When Ag at the Σ27 (115)[1-10] symmetric tilt grain boundary in fcc Cu (taking the place of copper atoms, 1.0 solute atoms per square nanometre) is calculated with PBEsol + Landauer transport (remark: the same calculation in r2SCAN missed its lab check on pure metals' clean boundaries; may depend on the cell's size; may not be converged; the boundary changed form in its last relaxation), the specific resistance added to the clean boundary's is 0.005 fΩ m², the specific resistance is 0.127 fΩ m², the mean electron reflection probability is 12.5 % and the Landauer conductance per area is 0.9908 ×10¹⁵ S/m².